KNbO₃/YScO₃ interface on SrTiO₃(001) by a dielectric-dependent hybrid+SOC => barrier height for holes going from KNbO₃ to YScO₃ 0.071 eV, computed Eg(KNbO₃) 2.983 eV, computed Eg(YScO₃) 6.835 eV
Ru (101̄1)/monolayer MoSSe (Se side down) junction by r2SCAN+rVV10 => work of separation without relaxation 1.608 J/m2, interlayer distance 2.177 Å, work function Φ of the contact 5.001 eV, vacuum level shift on adding the 2D layer 0.280 eV
Rh₂Sn contact on O-terminated diamond (111) by r²SCAN => energy per unit interface area -0.88 J/m2
C (110) (Fd3̄m)/BN (110) (F4̄3m) interface by r2SCAN+rVV10 with HSE06 band edges (remark: this method missed its lab check) => barrier height for electrons going from BN to C 1.18 eV
4H-SiC channel with an a-Y₀.₆Si₀.₄O₁.₂₄N₀.₃₁ dielectric by r2SCAN with hybrid band edges (remark: a learned potential made the glass; this method failed a lab check: barrier for electrons) => barrier height for electrons going from 4H-SiC to Y₀.₆Si₀.₄O₁.₂₄N₀.₃₁ 1.00 eV
P63/mmc MnTe(0001) on Fm-3m Mg2Sn(111) by r2SCAN+rVV10 => ideal work of separation 0.42 J/m2, shortest film–substrate distance 2.94 Å, interface dipole barrier 1.13 eV
Na contact on ZnSe (001) by r²SCAN => energy per unit interface area -2.37 J/m2
ZrSe₂/HfSeS heterobilayer by r2SCAN+rVV10 => interface binding energy 13.61 meV/Å^2, interlayer distance 3.367 Å, interfacial dipole step ΔV 0.032 eV
Pnma CaZrO3(100) on Im-3m Mo(110) by r2SCAN+rVV10 (remark: this method missed its lab check) => out-of-plane static permittivity of the film's bulk crystal 28.4, optical dielectric constant of the film's bulk crystal along the film normal 4.32
H in an interfacial interstitial site of the GaAs/Ge(110) heterostructure, 1.46×10¹⁴ cm⁻² by r²SCAN (remark: another sort of site lies lower) => relative energy of an interstitial in bulk germanium (main interface site as zero) 0.13 eV, E_rel of the interface interstitial vs. the main interface site 0.00 eV
VIr₃ (110) (Pm3̄m) deposited on SnO₂ (100) (P4₂/mnm) by r2SCAN+rVV10 => shortest film–substrate distance 1.74 Å, interface dipole barrier -1.90 eV
largely disordered Al₃Ir deposited on a-Al₂O₃, with 2 interfacial O atoms per nm² by r2SCAN with HSE06 band edges (remark: a learned potential made the glass; doubtful) => p-type barrier height 4.847 eV
YRh5 on Si(001) by r²SCAN => energy per unit interface area -2.96 J/m2
Ta₂AlC (0001) (P6₃/mmc) deposited on Sr₃V₂O₈ (0001) (R3̄m) by r2SCAN+rVV10 (remark: this method failed a lab check: work of separation) => ideal work of separation 1.02 J/m2
amorphous SiO₂/largely crystalline HfO₂ with a layer of Ba-Sr oxide containing 75% Ba and 25% Sr by r²SCAN (remark: a learned potential made the glass) => threshold voltage shift -1.369 V, increase in stack thickness 2.965 Å, relative energy per cation (crystalline oxide = 0) -1.360 eV
Y₃Si₅ contact on GaSb (110) by r2SCAN with HSE06 band edges (remark: this method failed a lab check: a barrier's change between two contacts on one III–V crystal; this method failed a lab check: a barrier's change between two nitrides or other such compounds on Si or Ge) => n-type barrier height 0.34 eV, p-type barrier height 0.20 eV
TiAlN₂ (001) (P4/mmm) [rock salt (100)] deposited on BaAg₅ (101̄0) (P6/mmm) by r2SCAN+rVV10 => ideal work of separation 1.48 J/m2, shortest film–substrate distance 2.48 Å, Φ(TiAlN₂) − Φ(BaAg₅) -2.43 eV
Zr₂Si contact on GaN (0001) by r²SCAN => energy per unit interface area -0.63 J/m2
P21 HfZrO4(001) on I4/mmm WSi2(001) by r2SCAN+rVV10 (remark: this method missed its lab check) => static dielectric constant ε⊥ of the film perpendicular to its plane 19.9
crystalline Hf3TiC4 on amorphous ZrO2 with 2 O/nm² between them by r2SCAN with HSE06 band edges (remark: a learned potential made the glass; doubtful) => p-type barrier height 4.32 eV
Im-3m Nb(111) on P63/mmc Ta4AlC3(0001) by r2SCAN+rVV10 => ideal work of separation 3.94 J/m2, shortest film–substrate distance 2.61 Å, Φ(Nb) − Φ(Ta₄AlC₃) -1.03 eV
ScGa contact on BP (001) by r2SCAN with HSE06 band edges (remark: this method failed its lab check) => n-type barrier height 0.77 eV, p-type barrier height 1.18 eV
P4/mbm Nb3Si2(110) on P-4m2 InGaAs2(112) [zincblende (110)] by r2SCAN+rVV10 => shortest film–substrate distance 2.34 Å, interface dipole barrier 0.25 eV
Sr (111) bonded to Co2Si-type Ni₂Si (100) by r2SCAN+rVV10 => ideal work of separation 2.63 J/m2, wetting angle θ 0 deg, interfacial distance 1.92 Å
AuSn₄ (010) (Ccce) deposited on MgH₂ (100) (P4₂/mnm) by r2SCAN+rVV10 (remark: this method failed a lab check: work of separation) => ideal work of separation 0.55 J/m2
NiSi₂ contact on SiGe (110) by r2SCAN with HSE06 band edges => n-type barrier height 0.63 eV, p-type barrier height 0.41 eV
YAg (110) (Pm3̄m) deposited on Co₂FeAl (110) (Fm3̄m) by r2SCAN+rVV10 => ideal work of separation 2.94 J/m2, shortest film–substrate distance 2.52 Å, Φ(YAg) − Φ(Co₂FeAl) -1.41 eV
P6222 NbSi2(10-10) on Pnma LaRhO3(001) by r2SCAN+rVV10 with HSE06 band edges (remark: this method failed a lab check: a barrier's change between two metals on one substrate) => n-type barrier height 0.72 eV, p-type barrier height 1.43 eV
Y₃Ge₅ contact on diamond (110) by r2SCAN with HSE06 band edges (remark: this method failed its lab check) => n-type barrier height 4.12 eV, p-type barrier height 1.18 eV
Ge in place of Si at the interface of C49-TiSi2(021) on Si(110), 1.19×10¹⁴ per cm² by HSE06 (remark: the contact is strongly strained; an idealized interface; the same calculation in r2SCAN failed its lab check) => segregation energy relative to bulk silicon -0.15 eV, interface segregation energy relative to bulk C49-TiSi₂ -0.37 eV, ΔE_part = E(in C49-TiSi₂) − E(in Si) 0.22 eV
ZnGeN₂ (010) (Pna2₁)/Ca₂Ta₂O₇ (100) (Fd3̄m) interface by r2SCAN+rVV10 with HSE06 band edges => barrier height for holes going from ZnGeN₂ to Ca₂Ta₂O₇ -0.25 eV, barrier height for electrons going from Ca₂Ta₂O₇ to ZnGeN₂ -0.70 eV
I4/mmm Sr4As2O(001) on P-4m2 Si3Ge(110) [diamond structure (100)] by r2SCAN+rVV10 with HSE06 band edges => barrier height for holes going from Sr₄As₂O to Si₃Ge -0.23 eV, barrier height for electrons going from Si₃Ge to Sr₄As₂O 0.69 eV